Computed values

1. 4H-silicon carbide (P63mc), H-Si pair (H_i–Si_C), quasi-cubic (k) C site, total magnetic moment 1 μB for q = 0 and 0 μB for q = -1, metastable configuration for q = 0: HSE06 + one-dimensional multiphonon theory (remark: one charge is never the lowest (negative U); other routes probably dominate; such values missed their lab check badly, and real capture can be far faster) direct multiphonon capture cross-section at 150 K (hole capture at charge -1) 1.5e-20 cm², direct multiphonon capture cross-section at 450 K (hole capture at charge -1) 1.7e-20 cm², direct multiphonon capture coefficient at 300 K (hole capture at charge -1) 1.1e-13 cm³/s, activation energy of the capture cross-section near 300 K (hole capture at charge -1) 0.01 eV